First-principles data

Compound	System	Method	Remark	Result
methylated a-SiO₂ representing SiOCH, with surface densities of 2.8 nm⁻² for Si-CH₃ and 1.4 nm⁻² for OH	reaction O-H* + Ir(acac)3 → O-Ir(acac)2* + Hacac (Ir(acac)3 = tris(acetylacetonato)iridium) at a full inhibitor layer of (dimethylamino)trimethylsilane (bound by SiMe3(NMe2) + H* → SiC3H9* + C2H7N; 0.7 per nm²), cell footprint 1.45 nm²	HSE06-D3(BJ)//r2SCAN+rVV10	not checked against measurements; crowded by its periodic images; one patch of a glass that a learned potential made; the slab may have a lower form	reaction barrier from the adsorbed state 2.48 eV
Si(100)(2×1)-H, one H atop each dimer atom	etch step (*Ge)2(*SiH)SiH + H2O2(g) → (*Ge)(*SiH)SiH(OH) + *Ge(OH) (H2O2 breaking the Si-Ge back bond; Ge in place of two of the site's Si neighbours), simulation cell with a 1.18 nm² cross-section parallel to the surface	HSE06-D3(BJ)//r2SCAN+rVV10	r2SCAN+rVV10 missed its lab check on barriers; a lower path may exist; a structure isn't fully relaxed	energy barrier from the adsorbed state 1.38 eV; saddle-point energy relative to the separated reactants 1.12 eV; activation energy of the reverse reaction 4.41 eV; overall activation energy, taken as the largest climb from any state to a later one 1.38 eV